With LDA, we obtain for Cs2YbCl4 (I4/mmm, #139) a volume per atom of 32 Å3/atom.

With r²SCAN, we obtain for MgLaNi2Sb2 (P-3m1, #164) a volume per atom of 20 Å3/atom.

Calculations on BaGa3Al (I4mm) with PET-OMAD-S (machine-learned potential) yield a volume per atom of 22 Å3/atom.

Calculations on HfTiVInC (Pmmm) with vdW-DF2 yield a volume per atom of 17 Å3/atom.